r2SCAN gives cobalt at the coincidence-lattice interface of copper (111) with the oxygen-terminated (0001) face of α-phase Al₂O₃ (substituting on the most compressed Cu site, one solute atom per 0.72 nm², matched at 13:4 surface cells, rotated by 13.9°, Al2O3 strained by -4.2% and -4.2%) (remark: not checked against measurements; an idealized interface, with no sites tried inside the Al2O3; the host has moments that may be an artifact) a solute binding energy relative to a substitutional site in bulk Cu, negative if bound of -1.31 eV.
r2SCAN predicts that Pd at the fcc Cu Σ7 (321)[-111] symmetric tilt GB (substituting for Cu 1.1 Å from the boundary plane, one solute atom per 0.96 nm²) (remark: this method missed its lab check) has a solute binding energy relative to a substitutional site in bulk Cu, negative if bound of -0.06 eV.
PBEsol predicts that Na segregated to the coincidence interface between Cu(111) and Ru(0001) (one solute atom per 0.72 nm², matched at 13:12 surface cells, rotated by 16.1°, Ru strained by -2.7% and -2.7%) (remark: not checked against measurements; an idealized interface, with no sites tried inside the Ru) has an E_seg,min (from a bulk Cu substitutional site, negative if bound) of -0.21 eV.
r2SCAN predicts that Y at the coincidence interface of Cu(111) with O-terminated α-quartz SiO2(0001) (substituting on the most open Cu site, one solute atom per 0.66 nm², matched at 4:1 surface cells, rotated by 0°, SiO2 strained by 2.8% and 2.8%) (remark: not checked against measurements; an idealized interface, with no sites tried inside the SiO2; may depend strongly on the coverage; the solute relaxes over 1 Å off that site) has a solute binding energy relative to a substitutional site in bulk Cu, negative if bound of -5.37 eV.
RPBE+D4 predicts that Ge at the coincidence interface of Cu(111) with two sheets of graphene (one solute atom per 0.66 nm², matched at 12:13 surface cells, rotated by 16.1°, graphene strained by -1.5% and -1.5%) (remark: not checked against measurements; an idealized interface, with no sites tried inside the graphene) has an E_seg,min (from a bulk Cu substitutional site, negative if bound) of -0.73 eV.
r2SCAN gives yttrium at the coincidence-lattice interface of copper (111) with the (0001) face of β-phase Si₃N₄ (substituting on the most open Cu site, one solute atom per 0.50 nm², matched at 9:1 surface cells, rotated by 0°, Si3N4 strained by -0.3% and -0.3%) (remark: not checked against measurements; an idealized interface, with no sites tried inside the Si3N4; the solute relaxes over 1 Å off that site) a solute binding energy relative to a substitutional site in bulk Cu, negative if bound of -2.09 eV.
r2SCAN gives Au at the coincidence heterointerface formed by Ta-terminated trigonal Ta₂N(0001) and Cu(111) (substituting for Cu 1.0 Å from the interface plane, one solute atom per 0.72 nm², matched at 13:9 surface cells, rotated by 13.9°, Ta2N strained by -1.2% and -1.2%) (remark: not checked against measurements; an idealized interface, with no sites tried inside the Ta2N) a solute binding energy relative to a substitutional site in bulk Cu, negative if bound of -0.05 eV.
RPBE gives Y at the Cu(111)/TiN(111) coincidence interface with N-terminated TiN (one solute atom per 0.66 nm², matched at 4:3 surface cells, rotated by 30°, TiN strained by -2.4% and -2.4%) (remark: not checked against measurements; an idealized interface, with no sites tried inside the TiN; may depend strongly on the coverage; the two sides sheared, so it depends on the coverage) an E_seg,min (from a bulk Cu substitutional site, negative if bound) of -2.48 eV.